Computed values

* PbHgS2 (P-4m2): PET-OMat-S (machine-learned potential) volume per atom 31.5 Å³/atom